First-principles data

According to r2SCAN+rVV10, wz-GaN:Ca,Ti with 16.7% Ca and 16.7% Ti as percentages of all cation sites (stress-free, one quasi-random Ga32Ca8Ti8N48 cell, single domain) (remark: this method missed its lab check) has a d33 piezoelectric coefficient of 8.0 pm/V, a d31 piezoelectric coefficient of -3.4 pm/V, a d15 piezoelectric coefficient of -4.0 pm/V and a substrate-clamped piezoelectric response d33,f along c of 4.81 pm/V.

At the DFT (r2SCAN) level, HfO₂ in the polar orthorhombic Pca2_1 structure with Gd replacing 6.25% and Sc replacing 6.25% of the cations, charge-balanced by vacancies on 3.12% of the O sites (stress-free, one quasi-random Hf28Gd2Sc2O62 cell, single domain, axis 1 the long one and 3 along the polarization as counted from fluorite) (remark: not checked against measurements) shows a d33 piezoelectric coefficient of -1.4 pm/V, a d31 piezoelectric coefficient of -2.2 pm/V, a d32 piezoelectric coefficient of -2.1 pm/V, a d15 piezoelectric coefficient of -1.7 pm/V, a d24 piezoelectric coefficient of 6.9 pm/V and a substrate-clamped piezoelectric response d33,f along c of -2.68 pm/V.

According to DFT (LDA), polar o-HfO₂ co-doped on the cation sublattice with Ga (12.5%) and Nb (12.5%) (stress-free, one quasi-random Hf24Ga4Nb4O64 cell, single domain, axis 1 the long one and 3 along the polarization as counted from fluorite) (remark: not checked against measurements; uncertain, as one strain is very soft; functionals disagree widely) has a d33 piezoelectric coefficient of -2.1 pm/V.

According to DFT (LDA), wz-AlN:Sr,Ge with 12.5% Sr and 12.5% Ge as percentages of all cation sites (stress-free, one quasi-random Al36Sr6Ge6N48 cell, single domain) (remark: the same calculation in r2SCAN+rVV10 missed its lab check) has a d33 piezoelectric coefficient of 5.9 pm/V, a d31 piezoelectric coefficient of -2.6 pm/V, a d15 piezoelectric coefficient of -5.0 pm/V and a substrate-clamped piezoelectric response d33,f along c of 4.22 pm/V.